The etch step (*Si)(*SiH)2SiI + HI(g) → (*SiH)2SiI2 + *SiH (HI breaking the Si-Si back bond) on Si(110), with one H on each top Si atom (1.25 nm² cell) was studied in r²SCAN+rVV10 (remark: this method missed its lab check on barriers), where its forward barrier from the adsorbed state equals 2.52 eV, its transition state energy E_TS referenced to the free reactants equals 2.32 eV, its E_a (reverse) equals 2.62 eV and its ΔE‡_overall (maximum of E_j − E_i with state j after state i) equals 2.52 eV.
A nearest-neighbor S_{As}–H_{i} pair in gallium arsenide (GaAs) (charge 0, atom: As with 4 Ga at 2.42 to 2.46 Å, 2.9 Å from the defect) was studied in DFT-r2SCAN, where its net Bader charge on As in the ground state equals -0.67 e and its shift in the QTAIM atomic charge of As from its value in the defect-free crystal equals 0.00 e.
Al on Si's site next to Al on Si's site in 4H-SiC (space group P63mc) (4H polytype, charge 0, spin 1, on the quasi-cubic site of Si and the quasi-cubic site of Si, about Cs symmetry, nucleus: C with 3 Si at 1.86 Å and 1 Al at 1.97 Å, 3.26 Å from the atom with the most spin, mean of 2 alike) was studied in DFT-HSE06 (remark: the ground state is unsure; probably depends on the cell's size), where its ¹³C isotropic hyperfine parameter a_iso equals 2.47 MHz, its anisotropic ¹³C HFC A_aniso (A∥ = A_iso + 2A_aniso) equals 3.21 MHz, its Voronoi atomic spin population ρ equals 0.080 electrons, its integrated s spin density inside the atomic PAW sphere equals 0.002 electrons and its p-orbital spin population in the atom's PAW sphere equals 0.049 electrons.
Within HISS, a Si vacancy near the interface of Al2O3 on Si(001) (3.0 Å into the Si from interface 2, the lower (001) face of Si against Al2O3, at a site bonded to 4 Si, Fermi level at the VBM of Si, against Si) (remark: one site in one model; a nearby site is lower; a lower state of another sort isn't counted; not checked against measurements) is found to have an E_f (q = +1) of 4.50 eV.
Within r²SCAN on HSE06 geometries, a nearest-neighbor In_{Sn}–In_{Sn} pair in rutile SnO2 (charge -1, spin 1/2, about Cs symmetry, nucleus: In with 6 O at 2.06 to 2.21 Å, part of the defect, 2.21 Å from the atom with the most spin) is found to have a NQCC of ¹¹⁵In of -93.2 MHz and a Voronoi atomic spin population ρ of -0.006 electrons.
The Os_{Hf} defect in monoclinic HfO2 (space group P2_1/c) (charge -1, spin 1/2, about C1 symmetry, nucleus: Hf with 7 O at 2.05 to 2.23 Å, 3.16 Å from the atom with the most spin) was studied in PBEsol on HSE06 geometries, where its Voronoi atomic spin population ρ equals 0.001 electrons.
the reaction TiCpCl3(g) + 7 SiH3Cl(g) → TiSi2(s) + CpH(g) + 5 SiCl2(g) + 10 H2(g) was studied in RPBE//rev-vdW-DF2 (remark: this method missed its lab check, putting depositions too far uphill), where its reaction energy (electronic) equals 7.20 eV, its Gibbs free energy change at 200 °C for gaseous reactants and products each at 1 bar equals 1.95 eV, its Gibbs free energy change at 300 °C for gaseous reactants and products each at 1 bar equals 0.97 eV and its Gibbs free energy change at 400 °C for gaseous reactants and products each at 1 bar equals -0.01 eV.
Within HSE06-D3//r²SCAN+rVV10, TaCl5 on hydroxyl-covered wurtzite ZnO(0001), bridging OH density 5.6 nm⁻² (coverage 0.92 per nm², reacted: split into TaCl4 (on O and Zn) and Cl (on Zn), 1 Ta-Cl bond opened) (remark: not checked against measurements; the slab has an unscreened polarization field; other products may be lower) is found to have an adsorption energy with surface reaction, referenced to the gas-phase molecule (exothermic negative) of -5.38 eV.
Within ωB97M-V/SMD//B3LYP-D4, the Si–N bond-breaking reaction of Si(NHSiH3)(NH2)2-NH2 (a cluster representing silicon nitride) with HF and HCl in water (associative reaction path, 1 M etchant as a preformed complex, 3 added explicit waters) (remark: this method missed its lab check) is found to have an electronic energy change from the separate reactants to the fourth intermediate (adduct) of -173.3 kJ mol⁻¹, a ΔE_el for separated reactants → TS3 (2 H transferred) of -155.2 kJ mol⁻¹, an electronic energy ΔE of intermediate 5 (adduct) with respect to the free reactants of -182.6 kJ mol⁻¹, an electronic energy of the fourth transition state relative to the separated reactants (Si-F forms) of -170.4 kJ/mol, an electronic energy of the sixth intermediate relative to the separated reactants (adduct) of -249.6 kJ/mol and an electronic energy ΔE of transition state 5 (Si–N scission) with respect to the free reactants of -205.7 kJ mol⁻¹.
Within RPBE on rescaled r²SCAN geometries, argon trapped by the nickel vacancy in nickel silicide (Ni3Si) (space group Pm-3m) (Ar coordinated by 11 Ni and 1 Si, one Si displaced from its lattice site onto the Ni sublattice) (remark: not checked against measurements; the lowest interstitial has a host atom off its site, which may take a high barrier to reach; in the undisturbed crystal it would dissolve less, bind to vacancies more strongly and perhaps move faster; the small cell strains the interstitial, raising its energy) is found to have a ZPE-uncorrected E_bind(Ar_i–vacancy) with attraction taken as positive of 4.05 eV and an Ar–vacancy binding energy (relative to interstitial Ar, positive for attraction, with r2SCAN ZPE correction) of 4.05 eV.
Within CCSD(T)//ωB97X-D3(BJ), the gas-phase dissociative electron attachment e⁻ + Hnacnac → CH3NHCCHC(CH3)NCH3 + CH3⁻ (parent molecule: N,N'-dimethyl-2,4-pentanediimine (enamine)) (remark: not checked against measurements) is found to have a thermodynamic energy threshold E_thr at 0 K of 4.22 eV.
A vacancy of S next to a vacancy of Zn in zinc-blende ZnS (space group F-43m) (charge 0, atom: Zn with 3 S at 2.24 to 2.27 Å, 2.9 Å from the defect) was studied in PBEsol ΔSCF on r²SCAN geometries (remark: such values missed their lab check, which had only other elements), where its ΔBE(Zn 2p) vs. defect-free bulk equals 0.70 eV.
Within rev-vdW-DF2, a single O adatom supported on a MoTe2 monolayer sheet (remark: the same calculation in r2SCAN+rVV10 missed its lab check on barriers) is found to have a hopping barrier along the easiest diffusion direction of 0.846 eV.
Within DFT-r2SCAN, Se on S's site next to Ti on Mo's site in 2H-MoS2 (space group P63/mmc) (2H polytype, at the measured lattice, charge -2) is found to have a Mo Bader charge averaged over 2 atoms located 4.1 Å from the center of the defect of 1.21 e.
The reaction P(SiH3)3(g) + Cl* → P(SiH3)2* + SiH3Cl(g) (exchange with a surface group; the two bonds swap partners) at a surface Ge atom on Cl-covered Ge(001)-2×1 (surface cell area 2.56 nm²) was studied in ωB97M-V//r²SCAN+rVV10 with a CCSD(T) cluster correction (remark: not checked against measurements; includes a rearrangement after desorption), where its max(E_j − E_i) over all states i and later states j of the reaction path, including the desorbed state equals 0.55 eV.
A Ga atom (with a share of the trapped electrons; neighbours O at 1.85, 1.92 and 1.97 Å; nearest metal Zn at 2.44 Å; 1.44 Å from the defect) at an O vacancy with one H 2.4 Å away (charge -1; as H on metal; the missing O was bonded to 3 Ga; the metals nearest to the vacant site are Ga at 1.4 Å, Zn at 2.0 Å, Ga at 2.3 Å, Zn at 3.0 Å and Ga at 3.2 Å) in amorphous 1:2:1 indium-gallium-zinc oxide was studied in HSE06 ΔSCF on r²SCAN geometries (remark: not checked against measurements; a learned potential made the glass; metals trap two of the electrons, and in HSE06 such forms are almost never as stable as charge +1; without the cell's charged background, about 0.2 eV higher per unit of positive charge), where its ΔBE(Ga 2p) relative to the Ga mean in the defect-free film equals -0.63 eV.
Within PBEsol ΔSCF on r²SCAN+rVV10 geometries, an O atom (bonded to C, and to Al of the surface) of intact adsorbed acetic acid on bare alpha-Al2O3 (1-102) (adsorbate coverage of 0.82 per nm²) (remark: not checked against measurements; at best metastable, as a reacted form is lower) is found to have an E_B(O 1s) − E_B(O 1s, O bonded to C in AcOH gas) of -1.12 eV.
the bond-breaking step MoO2I2* → MoO2I* + I* on zinc-precovered molybdenum (110), 14.3 Zn nm⁻² (1.12 nm² surface supercell) was studied in harmonic transition-state theory on optB88-vdW//rev-vdW-DF2 (remark: the same calculation in rev-vdW-DF2 missed its lab check on clean surfaces' barriers; an adsorbed state may be short-lived; it may split as it lands; may be too fast, as any rise to the separated fragments isn't counted), where its log10 of the rate constant of the forward reaction in s⁻¹ at 200 °C equals 12.1, its log10 of the rate constant of the forward reaction in s⁻¹ at 300 °C equals 12.1 and its log10 of the rate constant of the forward reaction in s⁻¹ at 400 °C equals 12.2.
An O atom (bonded to 1 Ga and 2 Zn; 2.94 Å from the defect) at interstitial H (charge +1; as a hydroxyl; nearest metals Zn at 2.4 Å, Zn at 2.4 Å, Zn at 2.5 Å, Ga at 2.6 Å and Zn at 2.6 Å) in amorphous In-Ga-Zn oxide (In:Ga:Zn = 1:3:6) was studied in HSE06 on r²SCAN geometries (remark: such values missed their lab check; a learned potential made the glass; the sign means little, as η is near 1), where its ¹⁷O quadrupole coupling constant (C_Q) equals 4.93 MHz.
Within PBEsol on r²SCAN+rVV10 geometries, a free-standing (-111) slab of monoclinic (P21/c) Hf0.5Zr0.5O2 with 6 cation layers (Hf and Zr in alternate planes, with 2 H2O taken up on each face, doped with 1 Ge for Hf per 44 Å² cell, dopants in the second cation layer at the face with the higher vacuum level before doping) (remark: the same calculation in r2SCAN+rVV10 missed its lab check) is found to have a Ge segregation energy relative to the film center, negative when favorable of -0.124 eV per Ge.
Co on Hf's site in HfSiO4 (space group I41/amd) (charge 0, spin 5/2, about Cs symmetry, nucleus: Co with 6 O at 1.98 to 2.12 Å, part of the defect and with the most spin) was studied in r²SCAN on HSE06 geometries (remark: not checked against measurements), where its C_Q(⁵⁹Co) equals 123 MHz.
Within rev-vdW-DF2, AlI3 on Al/Sc-terminated Al3Sc(111) with 5.2 preadsorbed I atoms/nm² (1.16 nm² surface supercell) (remark: an adsorbed state may be short-lived) is found to have a shortest bond from adsorbate Al to surface Al of 2.77 Å, a shortest Al–Sc bond length between adsorbate and surface of 3.36 Å, a shortest I–Al bond length between adsorbate and surface of 2.78 Å, a shortest I–Sc bond length between adsorbate and surface of 3.08 Å and a d_max(Al-I) within the adsorbate of 2.78 Å.
A Ta atom (in a molecule with no bond to the surface; bonded to 4 N) of intact adsorbed Ta(NtBu)(NEt2)3 on β-Si3N4(0001) slab terminated by 6.0 NH2 and 6.0 NH per square nanometer of surface (adsorbate coverage of 0.67 per nm²) was studied in r²SCAN ΔSCF on r²SCAN+rVV10 geometries (remark: not checked against measurements; less sure for a transition metal in a compound), where its core-level Ta 4f7/2 binding-energy shift (relative to Ta bonded to 4 N in gaseous Ta(NtBu)(NEt2)3) equals -0.57 eV, its initial-state part of the Ta 4f7/2 shift (relative to Ta bonded to 4 N in gaseous Ta(NtBu)(NEt2)3) equals 0.10 eV and its final-state (screening) part of the Ta 4f7/2 shift (relative to Ta bonded to 4 N in gaseous Ta(NtBu)(NEt2)3) equals -0.67 eV.
H3O⁺-assisted hydrolysis of SiF3–OSi(OH)3 (a cluster mimicking SiO2) at the Si–O bond in water (no explicit water beyond the model, etchant concentration 1 mol·L⁻¹, associative mechanism) was studied in ωB97M-V/C-PCM//B3LYP-D4 (remark: this method missed its lab check; with so few waters the barrier may be far off), where its effective activation Gibbs energy at 25 °C (maximum rise above the lowest preceding minimum, reactants included) equals 89.9 kJ mol⁻¹ and its log10(k_Eyring/s⁻¹) per bond at 25 °C with 1 mol/L etchant equals -3.0.
Within PBEsol ΔSCF on r²SCAN+rVV10 geometries, a Si atom (bonded to 4 I, and to O of the surface) of intact adsorbed SiI4 on O-precovered Ru(0001) (0.25 ML, hcp sites, 2×2) (adsorbate coverage of 0.99 per nm²) (remark: not checked against measurements; at best metastable, as a reacted form is lower) is found to have a XPS chemical shift of Si 2p3/2 vs. Si bonded to 4 I in SiI4(g) (adsorbate-free surface work function added) of -2.11 eV.
Within DFT-r2SCAN, diffusion of Y-site Ga via Y vacancies in cubic Y2O3 (path: the lowest for long-range travel, charge -3) (remark: a rival form or path lies close; not checked against measurements) is found to have a migration energy E_m at ΔV/V_0 = -1.5% (hydrostatic) of 2.397 eV, a migration energy E_m at ΔV/V_0 = +1.5% (hydrostatic) of 2.170 eV, a migration energy at -2% biaxial strain in the (001) plane for the most favorable orientation of 2.275 eV, a migration energy at +2% biaxial strain in the (001) plane for the most favorable orientation of 2.112 eV, a migration energy at -1% strain under uniaxial stress along [110], most favorable orientation of 2.269 eV and a migration energy at +1% strain under uniaxial stress along [110], most favorable orientation of 2.316 eV.
Within DFT-HSE06, a nearest-neighbor N_{O}–O_{N} pair in sinoite (Si2N2O) (charge -1, spin 1/2, about C1 symmetry, nucleus: O with 2 Si at 1.62 to 1.67 Å, part of the defect, 2.87 Å from the atom with the most spin) (remark: this charge is never the stable one) is found to have an isotropic ¹⁷O HFCC of 0.25 MHz, a ¹⁷O anisotropic HFCC A_aniso (A∥ = A_iso + 2A_aniso) of -0.16 MHz, a nuclear quadrupole coupling constant of ¹⁷O of -5.02 MHz, an asymmetry parameter of the electric-field-gradient (EFG) tensor of 0.47 and a Voronoi atomic spin population ρ of 0.000 electrons.
Within rev-vdW-DF2, near-surface F out-diffusion in tetragonal MoSi2(112) (Si-terminated) (1.2 F/nm², most stable site at 2.15–4.3 Å depth → most stable site at depth ≤ 2.15 Å) (remark: not checked against measurements; not the effective barrier, as the route passes a lower minimum that would trap the atom) is found to have a transition-state energy relative to the initial state, excluding zero-point energy of 0.82 eV.
Within transition-state theory on r²SCAN+rVV10, the reaction Ge-O + HBr → Ge-Br + H-O of one molecule with one Ge-O bond in GeO2 with an amorphous structure (one bond selected for low E_TS, r = 1.74 Å, CN(attacked Ge) = 4 O, CN(leaving O) = 2 Ge, θ(Ge–O–Ge) = 131°) (remark: not checked against measurements; a learned potential made the glass; rough, as the saddle's unstable mode wasn't resolved; the attacked bond doesn't fully break; a higher saddle may lie on the way; no tunnelling or back reaction) is found to have a log10 of the pre-exponential factor in s⁻¹ at 900 °C, including the zero-point contribution of 12.3.
Within r²SCAN+rVV10, one Sr atom on free-standing monolayer 1H-WS2 with a vacancy of one W and three of its S neighbours (cut from the upper face) (where it lands from below) is found to have a QTAIM charge of Sr of 1.56 e, a Hirshfeld magnetic moment of Sr of 0.00 μB, a net spin moment of 0.0 μB, a nearest-neighbour Sr–S distance of 2.89 Å and a nearest-neighbour Sr–W distance of 3.35 Å.
Within rev-vdW-DF2, Co(CH2CHCH2)(CO)3 adsorbed on Co/Si-terminated CoSi(100) precovered with 5.1 CH3 per nm² (1.56 nm² cell) (remark: this method missed its lab check on clean surfaces; an adsorbed state may be short-lived) is found to have an E_ads − E_ads(clean surface), positive if weaker of 0.79 eV.
the oxygen vacancy with an added hydrogen atom near the interface of orthorhombic Hf0.5Zr0.5O2(100) deposited on amorphous SiO2 (located 1.8 Å inside the orthorhombic Hf0.5Zr0.5O2 layer from interface 2) was studied in DFT-HSE06 (remark: one site in one model; a metastable level; the passivant doesn't stay bonded at the defect; its depth differs with its charge; this method missed its lab check), where its ε(+3/+2) − E_VBM (orthorhombic Hf0.5Zr0.5O2) equals 3.55 eV and its ε(+2/+1) − E_VBM (orthorhombic Hf0.5Zr0.5O2) equals 2.56 eV.